Calculated properties

RPBE//r²SCAN+rVV10 predicts that the removal of one surface atom as Ni(g) on clean Ni(111) surface after uptake of 6.4 S atoms/nm² (periodic surface cell, 0.62 nm² in area) (remark: not checked against measurements; an upper bound; its electronic state is in doubt) has an energy cost of removal at the easiest site found, with any ligands abstracted from the surface of 4.77 eV.
rev-vdW-DF2 gives Ir(CH2CHCH2)3 adsorbed on Al/Ir-terminated IrAl(110) (remark: this method missed its lab check) an energy of adsorption (negative = exothermic) of -0.73 eV and a formation energy referenced to solid Ir and gas-phase CH4 and H2 of 10.03 eV.
r2SCAN gives an O atom (bonded to 2 In, 1 Ga and 1 Zn; 3.01 Å from the defect) at an O vacancy (charge 0; the missing O was bonded to 3 In; nearest metals In at 1.7 Å, In at 1.8 Å, In at 2.1 Å, Zn at 3.1 Å and In at 3.2 Å) in amorphous InGaZnO4 (a-InGaZnO4) (remark: not checked against measurements; a learned potential made the glass; with the core hole its sign may differ) an initial-state O 1s core-level shift (CLS) from the mean O binding energy in the defect-free film of -0.14 eV and an initial-state O 1s core-level binding energy shift relative to the same atom in the defect-free structure of 0.17 eV.
transition-state theory on ωB97M-V//r²SCAN+rVV10 gives (cyclopentadienyl)indium adsorbed on a full inhibitor layer of (dimethylamino)trimethylsilane (bound by SiMe3(NMe2) + H* → SiC3H9* + C2H7N; 2.8 per nm²), less one molecule per cell, on amorphous SiO2 film surface with an areal OH density of 4.1/nm² (1.45 nm² of surface per supercell) (remark: not checked against measurements; one patch of a glass that a learned potential made; the slab has a lower form; with estimated vibrations) an activation energy of non-dissociative desorption at 250 °C (Arrhenius) of 0.55 eV, a lg(k_des/s⁻¹), molecular desorption, T = 150 °C of 9.5, a lg(k_des/s⁻¹), molecular desorption, T = 250 °C of 10.8 and a lg(k_des/s⁻¹), molecular desorption, T = 350 °C of 11.6.
r²SCAN+rVV10//rev-vdW-DF2 gives CH3O(ads) on Ru(10-11) (slab area 0.93 × 10⁻¹⁴ cm² per cell) a mean formation energy per adsorbate at 1.1 per nm², referenced to CH4(g), H2O(g) and H2(g) of 0.04 eV, a mean formation energy per adsorbate at 3.2 per nm², referenced to CH4(g), H2O(g) and H2(g) of 0.25 eV, a mean formation energy per adsorbate at 4.3 per nm², referenced to CH4(g), H2O(g) and H2(g) of 0.31 eV, a mean formation energy per adsorbate at 6.5 per nm², referenced to CH4(g), H2O(g) and H2(g) of 0.33 eV, a mean formation energy per adsorbate at 7.6 per nm², referenced to CH4(g), H2O(g) and H2(g) of 0.41 eV and a mean formation energy per adsorbate at 8.6 per nm², referenced to CH4(g), H2O(g) and H2(g) of 0.46 eV.
harmonic transition-state theory on RPBE//rev-vdW-DF2 predicts that CF3C(O)CC(O)CF(O)O* → CF3C(O)CC(O)CFO* + O* on Cu(111) has a log10 k_fwd (s⁻¹) at 200 °C of 12.3, a log10 k_fwd (s⁻¹) at 300 °C of 12.4, a log10 k_fwd (s⁻¹) at 400 °C of 12.6 and a common logarithm of the rate constant of the back reaction in s⁻¹ per site, at 300 °C and unit coverages of 5.7.
PBEsol on rescaled r²SCAN geometries (VASP) gives Se_Ge at the (111) extrinsic stacking fault in cubic Ge (Fd-3m, #227) (q = 0, with respect to the same defect in the bulk) (remark: not checked against measurements; the reference site may not be converged) an E_site at d = 1.2 Å from the fault center (cubic layer) of -0.141 eV and a segregation energy in a hexagonally stacked layer 2.0 Å from the fault centre of -0.148 eV.
r2SCAN predicts that O solute at the bcc Mo Σ13 (431)[-111] STGB (0.99 solutes per nm² of boundary) (remark: this method missed its lab check) has an E_seg at the most stable site (reference: most stable site in bulk Mo, negative = bound) of -2.27 eV.
r²SCAN+rVV10//rev-vdW-DF2 gives the reaction Cu(dmap)2* → Cu(CH3N(CH3)CH2C(CH3)O)(dmap)* + H* on Al-terminated θ-CuAl2(001) (dmap: 1-dimethylamino-2-propoxide) (remark: this method puts whole depositions too far uphill; a bond is so stretched that an adsorbate may be little more than its pieces) a ΔEr (each adsorbed species calculated separately) of 0.02 eV.
RPBE+D4 gives P substituting for Cu at the coincidence interface of Al-terminated θ-CuAl2(001) with two sheets of graphene (one solute atom in 1.08 nm², cells matched 3:20 at the surfaces, in-plane twist 15°, graphene strains 3.5% and -0.4%) (remark: not checked against measurements; an idealized interface, with no sites tried inside the graphene; the solute relaxes over 1 Å off that site) a minimum segregation energy over all sites, relative to a substitutional site in bulk CuAl2 (negative if bound) of -0.51 eV.
ωB97M-V//r²SCAN+rVV10 gives Ti(OiPr)4 adsorbed on bare monoclinic ZrO2(-111) (coverage 0.56 per nm², reacted: split into TiC9H21O3 (on O and Zr) and C3H7O (on Zr), 1 Ti-O bond opened) (remark: not checked against measurements; other products may be lower) a reactive adsorption energy from the gas (negative if exothermic) of -4.05 eV.
LAK on r²SCAN geometries gives an H atom (neighbours Ga at 1.75 Å (which has 3 O); nearest O at 2.58 and 2.80 Å; H at 0.936 Å) at an O vacancy holding two H (charge +1; as H2; the missing O was bonded to 1 In and 2 Ga; nearest metals Ga at 1.9 Å, Ga at 2.2 Å, In at 2.4 Å, Ga at 3.3 Å and Ga at 3.6 Å) in amorphous indium gallium oxide with an atomic In:Ga ratio of 1:5 (remark: a learned potential made the glass; this form is never the stable one in HSE06) a s-projected atomic spin population (PAW sphere) of 0.045 electrons.